DFT results

| compound | case | method | remark | result |
|---|---|---|---|---|
| the aqueous equilibrium [Ti(H2O)6]³⁺ ⇌ [Ti(OH)(H2O)5]²⁺ + H⁺ | - | ωB97M-V/SMD//B3LYP-D4 with 12 explicit outer waters | this method missed its lab check; the method's mean absolute error on like measurements is 1.6 log units | pKa value at 25 °C 0.8; standard Gibbs energy of reaction (ΔrG°) at 25 °C 4.5 kJ/mol |
| InGaZnO₄ in a low-density amorphous state at 5.53 g/cm³ | O atom (bonded to 1 In, 1 Ga and 1 Zn; 2.75 Å from the defect) at an O vacancy (charge +2; the missing O was bonded to 2 In and 1 Zn; nearest metals In at 2.2 Å, In at 2.4 Å, Zn at 2.6 Å, Zn at 3.7 Å and Zn at 3.7 Å) | HSE06 on r2SCAN geometries | such values missed their lab check; a learned potential made the glass | ¹⁷O quadrupole coupling constant (C_Q) 5.76 MHz |